| Crystal | Space group | System | Method | Result |
|---|---|---|---|---|
| Ge3Si | P-6m2 | +2% uniaxial strain along [0001], other dimensions held | GFN1-xTB (tight binding) | energy relative to the unstrained structure 3.845 meV per atom; σ_uniaxial (tensile > 0) 2.541 GPa |
| Hf1 O6 Sn1 Sr2 | No. 12 | +2% biaxial strain in (001), no Poisson relaxation | AM05 | energy relative to the unstrained structure 11.21 meV per atom; average in-plane stress (tensile positive) 6.764 GPa |
| ordered Sn0.25Si0.75 | No. 115 | +3.6% shear deformation between [100] and [001] | GFN1-xTB (tight binding) | energy relative to the unstrained structure 3.774 meV per atom; τ 1.394 GPa |
| Ag1 Au1 Cu2 | No. 25 | +1% biaxial strain in (001), no Poisson relaxation | EAM (force field) | energy relative to the unstrained structure 2.637 meV per atom; average in-plane stress (tensile positive) 2.808 GPa |